r2SCAN+rVV10 run on MnCoCa3O6 in #167, neutral missing Co atom (v_Co), relative to the pure elements, supercell of 44 atoms (remark: doubtful: it includes the strain energy of another functional's geometry) finished: defect formation enthalpy ΔHf = 1.12 eV
DFT-PBEsol run on Ge5S2Se2Te in Cm, neutral Ge vacancy (next to 4 S, 1 Se and 1 Te), 30-atom cell, from the pure elements finished: defect formation enthalpy ΔHf = 0.47 eV
DFT-PBEsol run on Pt2Rh4Sc2B in #139, neutral missing Pt atom (v_Pt), relative to the pure elements, supercell of 36 atoms finished: defect formation enthalpy ΔHf = 2.80 eV
SCAN+rVV10 run on Ga4In2As5Sb in #6, neutral missing As atom (v_As) (site 2 of 5), relative to the pure elements, supercell of 48 atoms (remark: doubtful: it includes the strain energy of another functional's geometry) finished: defect formation enthalpy ΔHf = 2.58 eV
DFT (LDA) run on Cs2TiP2 in Ibam, neutral H interstitial, 30-atom cell, from the pure elements (remark: doubtful: it includes the strain energy of another functional's geometry) finished: defect formation enthalpy ΔHf = 0.20 eV
MACE-MPA-0+D3(BJ) (machine-learned potential) run on AgYSeTe in #35, neutral missing Ag atom (v_Ag), relative to the pure elements, supercell of 32 atoms finished: defect formation enthalpy ΔHf = 0.49 eV
mBEEF run on KNa2YI6 in R3, neutral H interstitial, 30-atom cell, from the pure elements (remark: doubtful: it includes the strain energy of another functional's geometry) finished: defect formation enthalpy ΔHf = 2.14 eV
DFT-PBEsol run on Al11PdLa in #2, neutral missing Al atom (v_Al) (next to 9 Al, 2 La and 1 Pd), relative to the pure elements, supercell of 26 atoms finished: defect formation enthalpy ΔHf = 0.64 eV
MACE-MPA-0 (machine-learned potential) run on La2Mg3Ba in #123, neutral missing La atom (v_La), relative to the pure elements, supercell of 24 atoms finished: defect formation enthalpy ΔHf = 1.59 eV
vdW-DF3-opt2 run on Ga6NAs4Sb in #8, neutral missing As atom (v_As) (site 2 of 4), relative to the pure elements, supercell of 36 atoms (remark: doubtful: it includes the strain energy of another functional's geometry) finished: defect formation enthalpy ΔHf = 1.21 eV
SOGGA11 run on ZrHf2Sc3N6 in #12, neutral missing Sc atom (v_Sc) (site 1 of 2), relative to the pure elements, supercell of 36 atoms (remark: doubtful: it includes the strain energy of another functional's geometry) finished: defect formation enthalpy ΔHf = 4.25 eV
r2SCAN+rVV10 run on Co2Y2Mg3 in #65, neutral Y-on-Co antisite (Y_Co), relative to the pure elements, supercell of 35 atoms (remark: doubtful: it includes the strain energy of another functional's geometry) finished: defect formation enthalpy ΔHf = 0.35 eV
DFT-r2SCAN run on ZnPd14Sc in #123, neutral missing Pd atom (v_Pd) (site 3 of 5), relative to the pure elements, supercell of 32 atoms finished: defect formation enthalpy ΔHf = 1.45 eV
rev-vdW-DF2 run on Pd3RhCa4 in #123, neutral missing Pd atom (v_Pd) (site 2 of 3), relative to the pure elements, supercell of 32 atoms (remark: doubtful: it includes the strain energy of another functional's geometry) finished: defect formation enthalpy ΔHf = 1.16 eV
SG4 run on Ag3Hf in #129, neutral H interstitial (H_i), 32-atom simulation cell, Hf-rich chemical potentials (remark: doubtful: it includes the strain energy of another functional's geometry) finished: defect formation enthalpy ΔHf = -0.47 eV
DFT (LDA) run on RuSbP in Pmn21, neutral Ru vacancy, 24-atom cell, from the pure elements (remark: doubtful: it includes the strain energy of another functional's geometry) finished: defect formation enthalpy ΔHf = 3.27 eV
DFT-PBEsol run on CuNi4Zr in #216, neutral missing Ni atom (v_Ni), relative to the pure elements, supercell of 24 atoms finished: defect formation enthalpy ΔHf = 1.80 eV
DFT (LDA) run on CuGaSnSe4 in I-4, neutral Cu-on-Ga antisite, 35-atom cell, from the pure elements (remark: doubtful: it includes the strain energy of another functional's geometry) finished: defect formation enthalpy ΔHf = 1.72 eV
MACE-MPA-0 (machine-learned potential) run on BiAu3Mg4 in #166, neutral missing Au atom (v_Au) (7-fold site), relative to the pure elements, supercell of 32 atoms finished: defect formation enthalpy ΔHf = 0.92 eV
DFT-r2SCAN run on BiIn2Ca in #123, neutral In-on-Bi antisite (In_Bi), relative to the pure elements, supercell of 32 atoms (remark: doubtful) finished: defect formation enthalpy ΔHf = 0.32 eV
DFT-PBEsol run on In5Ag3 in #25, neutral missing In atom (v_In) (site 4 of 5), 32-atom simulation cell, In-rich chemical potentials finished: defect formation enthalpy ΔHf = 0.37 eV
DFT-r2SCAN run on Cu9Al2Ge in P4/mmm, neutral Cu vacancy (site 1 of 4), 48-atom cell, from the pure elements finished: defect formation enthalpy ΔHf = 0.51 eV
PET-OMat-S (machine-learned potential) run on AgTlI2 in I4/mcm, neutral Tl vacancy, 32-atom cell, from the pure elements finished: defect formation enthalpy ΔHf = 1.03 eV
optB88-vdW run on SnGa6AgCa2 in #115, neutral Sn-on-Ga antisite (Sn_Ga) (site 3 of 4), relative to the pure elements, supercell of 30 atoms (remark: doubtful: it includes the strain energy of another functional's geometry) finished: defect formation enthalpy ΔHf = 1.11 eV
PET-OMat-S (machine-learned potential) run on AlPtU in #189, neutral missing Pt atom (v_Pt) (next to 3 Al and 6 U), relative to the pure elements, supercell of 27 atoms finished: defect formation enthalpy ΔHf = 3.04 eV
OFR2 run on ordered PdTe0.5Se1.5 in #7, neutral missing Pd atom (v_Pd) (next to 4 Se and 2 Te), relative to the pure elements, supercell of 24 atoms (remark: doubtful: it includes the strain energy of another functional's geometry) finished: defect formation enthalpy ΔHf = 0.71 eV
DFT-r2SCAN run on MoZrBa2O6 in #139, neutral missing Ba atom (v_Ba), relative to the pure elements, supercell of 30 atoms finished: defect formation enthalpy ΔHf = 4.69 eV
r2SCAN+rVV10 run on BiSnCoLa4 in #11, neutral Co-on-Sn antisite (Co_Sn), relative to the pure elements, supercell of 28 atoms finished: defect formation enthalpy ΔHf = 4.05 eV
DFT-r2SCAN run on Al2In2BAs5 in #160, neutral missing In atom (v_In) (site 1 of 2), relative to the pure elements, supercell of 40 atoms (remark: doubtful) finished: defect formation enthalpy ΔHf = 2.45 eV
r2SCAN+rVV10 run on Mg4Co in I4/m, neutral Mg interstitial, 60-atom cell, Co-rich (remark: doubtful: it includes the strain energy of another functional's geometry) finished: defect formation enthalpy ΔHf = 0.13 eV
DFT-HSE06 run on CuAu2Te4 in C2/m, neutral Cu vacancy, 28-atom cell, from the pure elements (remark: doubtful: it includes the strain energy of another functional's geometry) finished: defect formation enthalpy ΔHf = -0.23 eV
DFT-PBEsol run on TaFeBa2O6 in #225, neutral missing Fe atom (v_Fe), relative to the pure elements, supercell of 40 atoms (remark: not the ground state) finished: defect formation enthalpy ΔHf = 5.58 eV